At the r2SCAN level, the (111) surface of Fe3Ni (Cmmm) shows an electron work function of 4.47 eV. At the r2SCAN level, a (11-20) slab of hexagonal CaNi4B (calcium nickel boride) (P6/mmm) (no spin) shows an electron work function of 3.86 eV. According to r2SCAN+rVV10, a (010)-oriented orthorhombic Na-Pt-Al compound NaPt2Al surface (Cmcm) has an electron work function of 3.34 eV. According to r2SCAN, a (01-11)-oriented trigonal Ni-Ga compound Ni2Ga3 surface (P-3m1) (no spin) has an electron work function of 4.50 eV. At the r2SCAN level, a (10-10) slab of rhombohedral Zr3N2 (zirconium nitride) (R-3c) shows an electron work function of 3.29 eV. At the r2SCAN level, the (0001) surface of Sc2TaC2 (P-3m1) shows an electron work function of 4.35 eV. According to LDA, the (150) surface of Th2NiN (Cmcm) (no spin) has an electron work function of 3.03 eV. At the r2SCAN level, the (02-21) surface of Fe3ZnC (R-3m) shows an electron work function of 5.07 eV. At the PBEsol level, a (11-20)-oriented trigonal Co-Ir-Zn-Ga compound Co3Ir2Zn2Ga4 surface (P-3m1) (no spin) shows an electron work function of 4.86 eV. According to r2SCAN, a (0001) slab of rhombohedral Zr11N12 (zirconium nitride) (R-3m) has an electron work function of 5.50 eV. At the r2SCAN level, the (01-12) surface of Ba2Pt3Ag6Cd8 (R-3m) shows an electron work function of 3.72 eV. At the r2SCAN level, a (10-10)-oriented hexagonal ordered Ge0.125Si0.875 surface (P6_3mc) shows an electron work function of 4.84 eV. At the r2SCAN level, the (112) surface of Ta5PtZn2 (P-4m2) shows an electron work function of 4.14 eV. At the r2SCAN level, a (201)-oriented monoclinic iron monosilicide surface (C2/m) shows an electron work function of 4.24 eV. At the r2SCAN+rVV10 level, the (103) surface of YCuAs2 (P4/nmm) shows an electron work function of 4.13 eV. According to r2SCAN, a (001)-oriented monoclinic Hf4Ta5Si6N18 surface (C2/m) has an electron work function of 5.29 eV. At the r2SCAN+rVV10 level, a (201) slab of tetragonal La2InGe2 (lanthanum indium germanide) (P4/mbm) shows an electron work function of 3.42 eV. According to r2SCAN, a (10-10)-oriented hexagonal ordered Ta0.5Nb0.5C surface (P6_3/mmc) has an electron work function of 3.43 eV. According to r2SCAN+rVV10, a (102) slab of tetragonal Y5Ag2Sb (yttrium silver antimonide) (I4/mcm) has an electron work function of 3.25 eV. According to r2SCAN, a (211)-oriented tetragonal Fe-Ga compound Fe9Ga surface (P4/m) has an electron work function of 4.02 eV. According to r2SCAN, a (0001) slab of trigonal Mg2Nb2C (magnesium niobium carbide) (P-3m1) has an electron work function of 4.07 eV. At the r2SCAN level, the (0001) surface of LiZr2O2 (R-3m) shows an electron work function of 1.33 eV. At the r2SCAN level, a (110)-oriented orthorhombic Th-Pt compound ThPt12 surface (Immm) shows an electron work function of 5.68 eV. According to r2SCAN, a (201)-oriented tetragonal La-Y-Pd compound LaYPd6 surface (P4/mmm) has an electron work function of 3.80 eV. According to r2SCAN, a (110)-oriented tetragonal Sc2Al2S2F7 surface (I4/mmm) has an electron work function of 4.55 eV. At the r2SCAN level, a (0001) slab of rhombohedral ZrTa2C2 (zirconium tantalum carbide) (R-3m) shows an electron work function of 4.96 eV. At the r2SCAN level, a (10-11)-oriented rhombohedral V-Mn-Fe compound V9Mn8Fe2 surface (R-3m) shows an electron work function of 3.78 eV. At the r2SCAN level, a (100)-oriented monoclinic Fe2GeAs surface (P2_1/c) shows an electron work function of 4.96 eV. Experimentally, Ti2O3 (R-3c) has a work function of 3.9 eV (single crystal, (10-12) face, UHV cleaved). At the r2SCAN level, the (011) surface of Ti2O3 (Immm) shows an electron work function of 3.40 eV. According to r2SCAN, a (001)-oriented tetragonal Ca-Sc-Al compound CaScAl surface (I4/mmm) has an electron work function of 2.61 eV. According to r2SCAN, the (0001) surface of Mn2FeRh3 (P-3m1) has an electron work function of 4.11 eV. According to r2SCAN, a (110) slab of tetragonal Zr3Ta2Ga3C (zirconium tantalum gallium carbide) (P4/mmm) has an electron work function of 4.38 eV.